Calculated properties

Crystal  Space group  System  Theory  Remark  Result  experiment
the aqueous cleavage of the Si-O bond of Si(OSiH3)F2-OSiH3 (a cluster model of SiO2) by H3PO4  -  2 further explicit waters, etchant at 1 mol/L, associative path  LC-ωPBE-D3(BJ)/SMD//B3LYP-D4  this method missed its lab check  largest free energy barrier at 25 °C measured from the reactants or any preceding minimum 59.7 kJ mol⁻¹; common logarithm of the transition-state theory (TST) rate per bond per second in 1 molar etchant at 25 °C 2.3  -
gaseous V(NHMe)4⁻  -  triplet, anion of: tetrakis(methylamido)vanadium  B2GP-PLYP-D3(BJ)//ωB97X-D3(BJ)  the singlet is spin-contaminated, so the true gap is probably about twice this  singlet–triplet splitting ΔEST (singlet minus triplet, no ZPE) 0.52 eV  -
SiO2(101) (α-cristobalite, single SiOH: 4.9 nm⁻²)  -  Sb atom (in C6H18SbSi2Sn; bonded to 2 Si and Sn) of the adsorbed product of the step O-SnCl* + Sb(SiMe3)3 → O-Sn(Sb(SiMe3)2)* + SiMe3Cl (earlier: SnCl2 binds at O-H and loses Cl as HCl), at a coverage of 0.61/nm²  r2SCAN on r2SCAN+rVV10 geometries  the product may have lower forms  Bader charge on Sb in the ground state -0.42 e; QTAIM charge of Sb in the presence of the core hole, including the hole's charge -0.65 e; increase in the adsorbate's Bader electron population with the core hole (an overestimate of the charge transfer) 0.14  -
Ir-Al compound IrAl  #221  Nb(Ir)  PBEsol on r2SCAN geometries  -  magnetic moment on the Nb atom 0 μB  -
monoclinic zirconia  -  Y(Zr)-Ti(Zr), charge 0, spin 1/2, about C1 symmetry, nucleus: O with 1 Ti at 2.07 Å and 3 Zr at 2.19 to 2.48 Å, 2.66 Å from the atom with the most spin  HSE06  a lower, rearranged state exists  p-orbital spin population in the atom's PAW sphere 0.021 electrons  -
titanium silicon carbide (Ti3SiC2)  #194  added Mg atom, Si-site kick-out, with the displaced Si kept in the cell  r2SCAN  -  magnetic moment on the Mg atom 0 μB; V_rel 16.3 Å^3; nearest Mg–Ti separation 2.76 angstrom; nearest Mg–Si separation 2.89 angstrom  -
reaction Ru(acac)2(CO)2* + O* → Ru(acac)2(CO)* + CO2* on Ru(10-15)  -  acac: acetylacetonate  RPBE//rev-vdW-DF2  a lower path, on which other bonds change too, may exist; the barrier may be far too high, as the path may not begin at the reactant's lowest pose; only an estimate, as no saddle converged  E_act vs. separately adsorbed reactants 2.26 eV  -
CH3CH(CH2)CH3 adlayer on Al-terminated NiAl(100)  -  supercell area of 1.0 nm²  RPBE//rev-vdW-DF2  not checked against measurements; a forced packing, past saturation  mean energy of formation per adsorbate from CH4(g) and H2(g) at 6.0 per nm² 4.21 eV; mean energy of formation per adsorbate from CH4(g) and H2(g) at 7.0 per nm² 5.06 eV; mean energy of formation per adsorbate from CH4(g) and H2(g) at 8.0 per nm² 6.36 eV  -
interstitial H in amorphous In-Ga-Zn oxide (In:Ga:Zn = 5:1:3)  -  -  DD-PBE0  a learned potential made the glass; not checked against measurements  site-to-site standard deviation of the minimum single-hop proton migration barrier to another O, q = +1 0.23 eV  -
aqueous cleavage of the Si-P bond of SiF3-PH2 (a cluster model of phosphorus-doped silicon) by F⁻  -  3 additional explicit H₂O, etchant at 1 mol L⁻¹, associative reaction path  ωB97M-V/C-PCM//B3LYP-D4  this method missed its lab check; the change with temperature is unreliable  common logarithm of the transition-state theory (TST) rate per bond per second in 1 molar etchant at 80 °C 3.6  -
nickel (Ni)  #225  (701) face, non-reconstructed, misoriented from the (100) plane  RPBE on rescaled PBEsol geometries  not checked against measurements  vacuum work function 4.56 eV  Ni (Fm-3m): work function = 5.15 eV (clean metal electrode)
zirconium disilicide (ZrSi2)  #63  mode I cleavage on (001), C49 structure, axes c < a < b, cut between atomic planes 1.83 Å apart, with Zr and Si outermost on both sides  r2SCAN  not checked against measurements  Griffith work of fracture after relaxation in a 1×1 in-plane cell (both fracture surfaces together) 3.05 J m-2; rigid W_sep (both faces together, unrelaxed) 3.45 J m-2; ideal cleavage strength (rigid separation) 30.2 GPa; opening δ at σ_max 0.55 angstrom; unrelaxed cleavage energy per broken bond 0.66 eV  -